Simulation summary

With DFT (PBEsol), we obtain for the band of the rock of CH3 bonded to C (mixed with the C-C stretch of CH3 bonded to C; 2 modes per cell) at the reacting site before the step O-Ru(EtCp)* + N2H4 → O-Ru(NHNH2)* + EtCpH (earlier: Ru(EtCp)(dmpd) binds at O-H and loses dmpd as Hdmpd; dmpd = 2,4-dimethylpentadienyl) on alpha-cristobalite SiO$_2$ (101) surface carrying 4.9 × 10¹⁴ single silanols/cm² (1.6 nm² cell) (remark: such values missed their lab check in r2SCAN+rVV10; another conformer than in r2SCAN+rVV10) an intensity-weighted band centre (harmonic) of 1048 1/cm.
With rev-vdW-DF2, we obtain for the band of the Al-O stretch of OH bonded to two Al (mixed with the Al-O stretch of OH bonded to two Al and Ru; one mode per cell) at the reacting site after the step O-H* + Ru(EtCp)2 → O-Ru(EtCp)* + EtCpH on hydroxyl-covered (0001) face of alpha-Al$_2$O$_3$ with 15.3 bridged OH groups/nm² (1.4 nm² cell) (remark: such values missed their lab check in r2SCAN+rVV10; the product may have lower forms; less sure, as it couples to atoms that were held) a ν̃_harm of 616 1/cm.